Q: What does PBEsol give for ZrTiNi4 [Cmmm]?
A: The density of states within about 0.4 eV of the Fermi energy is 0.890 states/eV per atom and the mixing enthalpy with respect to I4/mmm TiNi2 and I4/mmm ZrNi2 is 22.39 meV per atom.

Task: estimate the r²SCAN+rVV10 result for a Co dopant on a Pd site in RhPdGa [I4mm] (1 in every 9 substituted).
Answer: density of states within about 0.4 eV of the Fermi energy 0.608 states/eV per atom, DOS spin polarization near EF -7.64 %, cell spin magnetic moment 2.249 μB and max. atomic spin moment ms 1.973 μB

Q: What does vdW-DF2 give for a Cd dopant on an Ag site in φ-AgIn2 [I4/mcm] (doped with 25% cadmium)?
A: The density of states within about 0.4 eV of the Fermi energy is 0.501 states/eV per atom.

Q: What does LDA give for neutral Fe on the Al site in FeAlSi [I4mm] (calculated in a cell of 27 atoms)?
A: The density of states within about 0.4 eV of the Fermi energy is 0.448 states/eV per atom, the DOS spin polarization near EF is -17.50 %, the cell spin magnetic moment is 8.428 μB and the max. atomic spin moment ms is 1.571 μB.

Task: estimate the r2SCAN result for LaRh2NiB [P2/m].
Answer: density of states within about 0.4 eV of the Fermi energy 0.220 states/eV per atom

Q: What does PBEsol give for a neutral interstitial O atom in WCr3 [Fm-3m] (calculated in a cell of 32 atoms) (remark: doubtful)?
A: The density of states within about 0.4 eV of the Fermi energy is 0.815 states/eV per atom.

Q: What does PBEsol give for a Rh dopant on an Ir site in LaCuIrGe2 [I-4m2] (1 in every 5 substituted)?
A: The density of states within about 0.4 eV of the Fermi energy is 0.647 states/eV per atom.

Task: estimate the GFN1-xTB (tight binding) result for Si4C [Imm2].
Answer: density of states within about 0.4 eV of the Fermi energy 0.067 states/eV per atom

Task: estimate the r2SCAN result for Zr2B [R-3m].
Answer: density of states within about 0.4 eV of the Fermi energy 0.607 states/eV per atom

Q: What does PBEsol give for L12 Fe3Ga [Pm-3m]?
A: The density of states within about 0.4 eV of the Fermi energy is 0.691 states/eV per atom, the DOS spin polarization near EF is -12.29 % and the max. atomic spin moment ms is 2.342 μB.
Measurements on Fe3Ga (Fm-3m) find an ordered moment of 2.18 μB (for Fe, 298 K, site D).

Q: What does PBEsol give for Ga substituting for Co in TiCo [Pm-3m] (1 in 16)?
A: The density of states within about 0.4 eV of the Fermi energy is 1.123 states/eV per atom, the DOS spin polarization near EF is 10.91 %, the cell spin magnetic moment is 11.49 μB and the max. atomic spin moment ms is 0.905 μB.

Task: estimate the PBEsol result for Y3ScRu6Ni2 [R3m].
Answer: density of states within about 0.4 eV of the Fermi energy 0.866 states/eV per atom and mixing enthalpy with respect to R-3m Sc2Ru3Ni and R-3m Y2Ru3Ni 5.983 meV per atom

Task: estimate the r2SCAN result for a neutral In vacancy in Nb4InC2O [P-6m2] (32-atom cell).
Answer: density of states within about 0.4 eV of the Fermi energy 0.381 states/eV per atom

Task: estimate the PBEsol result for a neutral Pt vacancy defect (site 5 of 7) in Pt11Al5 [P2/m] (calculated in a cell of 32 atoms).
Answer: density of states within about 0.4 eV of the Fermi energy 0.375 states/eV per atom

Q: What does GAM give for Be substituting for Co in Co [Fm-3m] (1 in 27)?
A: The density of states within about 0.4 eV of the Fermi energy is 1.127 states/eV per atom, the DOS spin polarization near EF is -76.36 %, the cell spin magnetic moment is 45.72 μB and the max. atomic spin moment ms is 1.819 μB.

Q: What does r²SCAN+SOC give for LaPdSn [Pnma]?
A: The density of states within about 0.4 eV of the Fermi energy is 0.659 states/eV per atom.

Q: What does HSE12s give for Nb substituting for Ti (14-fold site) in Ti6Ga2C [P-62m] (1 in 18)?
A: The density of states within about 0.4 eV of the Fermi energy is 0.475 states/eV per atom.

Q: What does LDA give for dimanganese boride [I4/mcm]?
A: The density of states within about 0.4 eV of the Fermi energy is 0.963 states/eV per atom.

Q: What does HSE06 give for Ag substituting for Ta (11-fold site) in Ta5Si3 [Fmmm] (1 in 20)?
A: The density of states within about 0.4 eV of the Fermi energy is 0.261 states/eV per atom.

Task: estimate the PBEsol result for neutral Ti on the Ge site in TiPdGe [P-6m2] (calculated in a cell of 36 atoms).
Answer: density of states within about 0.4 eV of the Fermi energy 0.738 states/eV per atom

Task: estimate the PBEsol result for Ag substituting for Au (16-fold site) in Au6Cu7 [R-3m] (1 in 24).
Answer: density of states within about 0.4 eV of the Fermi energy 0.312 states/eV per atom

Q: What does rVV10 give for an As dopant on a Te site in Hf3S3Se2Te [P3m1] (1 in every 4 substituted)?
A: The density of states within about 0.4 eV of the Fermi energy is 0.160 states/eV per atom.

Q: What does MGGAC give for Bi substituting for Ti in Ti3Sn [Pm-3m] (1 in 24)?
A: The density of states within about 0.4 eV of the Fermi energy is 1.200 states/eV per atom.

Task: estimate the PBEsol result for a Bi dopant on a S site in tetragonal Cu3AsS4 (1 in every 16 substituted).
Answer: density of states within about 0.4 eV of the Fermi energy 0.337 states/eV per atom